Formula	Space group	System	Functional	Remark	Result
InAuZr	No. 216	-	r2SCAN meta-GGA	-	formation energy -0.62 eV per atom
Ga2InBSb4	No. 6	+2% isotropic strain within the (001) plane	HSE06 hybrid DFT	-	volume 28.2 Å³ per atom
AlRbSbH	No. 156	-	HSE06 hybrid DFT	-	computed band gap 2.40 eV
NiZr2Y	No. 99	-	MACE-MPA-0 (machine-learned potential)	-	lowest optical phonon at the zone centre (negative if imaginary) 78.43 cm⁻¹
Zn2RuY2	No. 139	-	r2SCAN meta-GGA	-	formation energy -0.33 eV per atom
NiAgSb2	No. 164	-	r2SCAN meta-GGA	-	resistivity from phonons at 300 K (in the basal plane) 9.878 μΩ cm; resistivity from phonons at 300 K (along c) 20.55 μΩ cm; electron-phonon coupling constant λ 0.308; electrons' mean free path at 300 K 12.77 nm
RuPt5	C2/m	-	r2SCAN meta-GGA	-	mean distance from the Ru site to its 12 nearest neighbours 2.740 Å
ZnLiNaSe2	No. 156	-	DFT (PBEsol)	-	elastic constant C13 17.80 GPa; elastic constant C33 53.72 GPa; elastic constant C44 17.32 GPa; Poisson's ratio (Hill average) 0.262; longitudinal speed of sound in a polycrystal 3.950 km/s; transverse speed of sound in a polycrystal 2.242 km/s
strontium aluminum tantalate	No. 148	fixed Ca2AlTaO6 cell	r2SCAN meta-GGA	-	lowest optical phonon at the zone centre (negative if imaginary) 39.96 cm⁻¹; mean electronic relative permittivity 4.038; long-wavelength refractive index (mean over directions) 2.010; birefringence (extraordinary less ordinary index) -0.005
ZrSc2CaO6	No. 146	at p = 7.5 GPa	mTASK	-	computed band gap 6.08 eV
InAuTe2	No. 1	-	HSE06 hybrid DFT	without LO-TO splitting	highest zone-center phonon 193 cm⁻¹
AlAuBaGe2	No. 107	-	HSE06 hybrid DFT	-	density of states within about 0.2 eV of the Fermi level 0.304 states/eV per atom
TaNbW2	Fm-3m	-	SevenNet-0 (machine-learned potential)	-	longitudinal speed of sound in a polycrystal 4.333 km/s; transverse speed of sound in a polycrystal 1.381 km/s; elastic Debye temperature 181.7 K
LaLu3N2Se2F2	Cm	-0.5% biaxial strain in the (010) plane	r2SCAN meta-GGA	-	volume 18.8 Å³ per atom
Rb3CsS2	No. 115	-	DFT-LDA	-	volume 36.9 Å³ per atom
TaRhSn	F-43m	+4.5% biaxial strain in the (001) plane	PBEsol on HSE06 bands with spin–orbit coupling	-	hole mobility at 300 K (mean over directions) 118.7 cm²/(V s); hole mobility at 300 K (in the strained plane, on average) 96.08 cm²/(V s); hole mobility at 300 K (normal to the strained plane) 163.9 cm²/(V s)
FeCa2O3	No. 71	-	r2SCAN meta-GGA	doubtful	formation energy -2.56 eV per atom
Ta2YLaO8	No. 5	-	DFT (PBEsol)	-	volume 12.8 Å³ per atom
ZnCdMg2S4	No. 115	-	r2SCAN+D4	-	static dielectric constant 7.4
Al2Ag2Se3Te	No. 5	-	DFT (PBEsol)	-	formation energy -0.49 eV per atom
C6Br4O6Ru2	No. 12	at p = 2 GPa	rVV10	-	volume 17.5 Å³ per atom
AuZrGe	No. 187	-	r2SCAN meta-GGA	-	density of states within about 0.4 eV of the Fermi level 0.452 states/eV per atom; highest zone-centre vibration of the computed cell 211.1 cm⁻¹
AlIn2P2As	No. 8	at p = 1 GPa	r2SCAN meta-GGA	-	volume 24.4 Å³ per atom
CdKPO4	No. 82	-	evGW0@r2SCAN	-	computed smallest direct gap 6.707 eV
TaSi	No. 62	[001] axis strained uniaxially by +0.5%	DFT (PBEsol)	-	computed band gap 0.00 eV
TaPb2ScO6	No. 38	-	PET-OMAD-S (machine-learned potential)	-	volume 13.6 Å³ per atom
zirconium(IV) telluride	No. 166	-	rVV10	without LO-TO splitting	highest zone-center phonon 208 cm⁻¹
CdAl2Te2Se2	C2	-	DFT (PBEsol)	-	volume 28.5 Å³ per atom
NbHf3C4	No. 221	-	PET-OMAD-S (machine-learned potential)	-	volume 11.9 Å³ per atom
RuPSe	P21/c	+0.75% biaxial strain in the (001) plane	DFT (PBEsol)	without LO-TO splitting	highest zone-center phonon 383 cm⁻¹
B2CTe	No. 122	-	PET-OMAD-S (machine-learned potential)	without LO-TO splitting	highest zone-center phonon 864 cm⁻¹
Sn6Si5Ge	No. 8	-	HSE06 hybrid DFT	-	formation energy 0.10 eV per atom